Simulation summary

formula, symmetry, system, method, remark, smallest-magnitude principal value of the ²⁷Al hyperfine tensor [MHz], intermediate-magnitude principal value of the ²⁷Al hyperfine tensor [MHz], principal ²⁷Al hyperfine coupling of largest magnitude [MHz]
aluminium nitride (AlN), -, "O-Y pair (O_N–Y_Al), charge 0, spin 1/2, about C1 symmetry, nucleus: Al with 4 N at 1.86 to 1.90 Å, 3.09 Å from the atom with the most spin", hybrid DFT (HSE06), this charge is never the stable one; the isotropic part lacks core polarization, 32.0, 32.2, 38.5
alpha-Al2O3, R-3c, "Au on Al's site, charge 0, spin 1, about C3 symmetry, nucleus: Al with 6 O at 1.82 to 1.99 Å, 3.25 Å from the atom with the most spin, mean of 3 alike", hybrid DFT (HSE06), the isotropic part lacks core polarization, -1.61, -2.52, -2.97